According to r2SCAN, B₄CoW₄ [No. 12] has a density of 15.11 g cm⁻³, an energy above the convex hull of competing phases of 2 meV/atom, a cohesive energy of 7.22 eV per atom and a density of states at the Fermi level of 0.37 per eV per atom.
According to r2SCAN, Ag₂₄BeF₄₈Sr₇ [No. 1] has a density of 5.69 g cm⁻³, an energy above the convex hull of competing phases of 53 meV/atom and a cohesive energy of 3.66 eV per atom.
According to r2SCANh, Ag₁₄Ga₇In₆O₂₈Rh [No. 147] has a density of 7.34 g cm⁻³.
At the r2SCAN level, SV₅W₄ [No. 63] shows a density of 11.92 g cm⁻³, a cohesive energy of 6.11 eV per atom and a density of states at the Fermi level of 0.603 per eV per atom.
At the r2SCAN level, Y2MoO6 [P2/c] shows a density of 5.51 g cm⁻³ and a cohesive energy of 6.63 eV per atom.
According to r2SCAN, Bi₃La₂Pt₅ [No. 72] has a density of 13.08 g cm⁻³, an energy above the convex hull of competing phases of 154 meV/atom, a cohesive energy of 5.00 eV per atom and a density of states at the Fermi level of 0.47 per eV per atom.
At the r2SCAN level, BaS₁₆Sc₁₅ [No. 166] (spin-unpolarized) shows a density of 3.75 g cm⁻³, a cohesive energy of 5.54 eV per atom and a density of states at the Fermi level of 0.525 per eV per atom.
At the r2SCAN level, CNb [No. 187] shows a density of 7.47 g cm⁻³, a cohesive energy of 7.23 eV per atom and a density of states at the Fermi level of 0.48 per eV per atom. In experiments on CNb (cubic, Fm-3m), the cohesive energy is 8.17 eV per atom (atomization energy from thermochemical data at 298 K). In experiments on CNb (face-centred cubic, Fm-3m), the density is 7.82 g/cm³.
At the r2SCAN level, LiO₂W [No. 2] shows a density of 9.96 g cm⁻³, an energy above the convex hull of competing phases of 164 meV/atom and a cohesive energy of 5.76 eV per atom.
According to r2SCAN, B₃₀Ca₅Si₄ [No. 51] has a density of 2.42 g cm⁻³, an energy above the convex hull of competing phases of 31 meV/atom, a cohesive energy of 5.90 eV per atom and a density of states at the Fermi level of 0.02 per eV per atom.
According to r2SCAN+rVV10, Ge₃In₂O₁₂Sr₃ garnet has a density of 5.64 g cm⁻³, an energy above the convex hull of competing phases of -41 meV/atom and a cohesive energy of 5.32 eV per atom.
According to r2SCAN, FeAl6 [Cmcm] has a density of 3.53 g cm⁻³, an energy above the convex hull of competing phases of 5 meV/atom, a cohesive energy of 3.88 eV per atom and a density of states at the Fermi level of 0.32 per eV per atom. When it is measured, the density is 3.407 g/cm³ (X-ray).
According to r2SCAN, LiUO3 [R3c] has a density of 7.62 g cm⁻³, an energy above the convex hull of competing phases of -33 meV/atom and a cohesive energy of 6.30 eV per atom.
According to r2SCAN, AlBe₂LiTe₄ [No. 7] has a density of 4.50 g cm⁻³, an energy above the convex hull of competing phases of 33 meV/atom and a cohesive energy of 3.36 eV per atom.
According to r2SCAN, B₁₆MnRe₇ [No. 51] has a density of 11.88 g cm⁻³, an energy above the convex hull of competing phases of 27 meV/atom, a cohesive energy of 6.81 eV per atom and a density of states at the Fermi level of 0.23 per eV per atom.
At the r2SCAN level, In₂N₂Zr₃ [No. 194] shows a density of 7.45 g cm⁻³, a cohesive energy of 5.64 eV per atom and a density of states at the Fermi level of 0.685 per eV per atom.